DFT results

formula; space group; theory; result
HfZrO4 (HZO); Cmmm; GW (G₀W₀@r²SCAN); "calculated direct band gap 5.84 eV; quasiparticle renormalization factor Z at the VBM 0.77; quasiparticle weight at the conduction band minimum 0.81; calculated electronic band gap E_g with SOC included 5.84 eV; calculated smallest same-k valence-to-conduction gap with SOC 5.84 eV"
NpI2Br2; P2/m; r²SCAN+rVV10; magnitude of the Np spin magnetic moment with spin-orbit coupling 2.97 μ_B
Ag3Zn; P4/mmm; r²SCAN; "partial DOS of Ag 4d states at E_F per eV and Ag atom 0.040; partial DOS of Zn 3d states at E_F per eV and Zn atom 0.005"
LaAg5Te4; Immm; HSE06; "calculated direct band gap 0.64 eV; calculated electronic band gap E_g with SOC included 0.50 eV; calculated smallest same-k valence-to-conduction gap with SOC 0.50 eV"
Y3Au2In4; C2/m; r²SCAN; "imaginary dielectric function ε_2 (interband only) at 0.5 eV 43; imaginary dielectric function ε_2 (interband only) at 0.75 eV 27; imaginary dielectric function ε_2 (interband only) at 1 eV 30; imaginary dielectric function ε_2 (interband only) at 1.25 eV 34; imaginary dielectric function ε_2 (interband only) at 1.5 eV 25; imaginary dielectric function ε_2 (interband only) at 2 eV 19"
Tl3Mn2SnCl9; P-3m1; r²SCAN+U+rVV10; "density-of-states mass of conduction electrons 1.1 mₑ; 300 K effective density of conduction-band states N_C 3.1e+19 cm⁻³; energy difference from the first conduction band to the next with the same spin 0.08 eV; valence-band hole effective mass 1.7 mₑ; hole density-of-states effective mass 2.6 mₑ; effective density of states for holes at T = 300 K 1e+20 cm⁻³"
SrSc4S6; Cmcm; HSE06; calculated electronic band gap 0.00 eV
Ca3ScSn12; P4/mmm; r²SCAN; maximum ρλ over the transport axes 21.3 ×10⁻¹⁶ Ω m²